First-principles data

O vacancy with extra SH, near the a-SiO$_{2}$/a-InGaZnO$_{4}$ interface, 0.8 Å into the amorphous InGaZnO4 from interface 1 by HISS (remark: one site in one model; a metastable level in HSE06; the passivant doesn't stay bonded at the defect; includes a wider rearrangement of the stack; an unsure charge correction; the same calculation in HSE06 missed its lab check) → (+4/+3) charge transition level above the a-InGaZnO$_{4}$ VBM 1.85 eV